Simulation summary

Compound	Symmetry	Theory	Result
Bi₄HgS₇	Cm	r2SCAN+rVV10	first-neighbor distance r(Hg–S) 2.39 Å; first-neighbor distance r(Bi–S) 2.62 Å
ZrIrIn	Pnma	r²SCAN	first-neighbor distance r(Zr–Ir) 2.62 Å; first-neighbor distance r(Ir–In) 2.69 Å
Ba4EuPt3O12	C2/m	r²SCAN	first-neighbor distance r(Pt–O) 1.97 Å; first-neighbor distance r(Eu–O) 2.22 Å; first-neighbor distance r(Ba–O) 2.75 Å
CuPdPuO₆	P-1	r2SCAN+U	first-neighbor distance r(Pu–O) 1.93 Å; first-neighbor distance r(Cu–O) 1.96 Å; first-neighbor distance r(Pd–O) 1.98 Å
HgGeWO₆	P312	r²SCAN	first-neighbor distance r(Ge–O) 1.89 Å; first-neighbor distance r(W–O) 1.92 Å; first-neighbor distance r(Hg–O) 2.39 Å
HfTiCl6	P-31c	r2SCAN+U+rVV10	first-neighbor distance r(Hf–Cl) 2.46 Å; first-neighbor distance r(Ti–Cl) 2.55 Å
In(SH)S	Pmn2₁	r²SCAN	first-neighbor distance r(H–S) 1.38 Å; first-neighbor distance r(In–S) 2.54 Å
C14H13ClN2PdS	P-1	r2SCAN+rVV10	first-neighbor distance r(Pd–Cl) 2.32 Å